Calculated properties

* C15 LaPt2 [Fd-3m], Ni substituting for Pt, 1 in 16: r2SCAN a 7.793 Å, mean dopant-site bond length (CN = 6) 2.672 Å, per-atom volume change ΔV/V_0 -1.003 %
* ordered BaSe0.5Te0.5 [No. 59]: r2SCAN a 4.826 Å, b-axis lattice constant 6.880 Å, c-axis length 9.711 Å, density 4.956 g/cm3, mean nearest-neighbor separation 3.358 Å, avg. distance from Se to its 6 NNs 3.371 Å
* Ti2FeIr2PdAl2 [No. 115], Ag_Ir (8-fold site), site fraction 1/8: r2SCAN a 4.273 Å, c-axis length 6.193 Å, mean dopant-site bond length (CN = 8) 2.654 Å, per-atom volume change ΔV/V_0 1.031 %
* orthorhombic copper germanate, Sb_Ge, dopant: Sb, 12.5%: r2SCAN+D3(BJ) (remark: not the ground state) a 8.187 Å, b-axis lattice constant 2.974 Å, c-axis length 4.887 Å, mean dopant-site bond length (CN = 4) 1.943 Å, per-atom volume change ΔV/V_0 1.384 %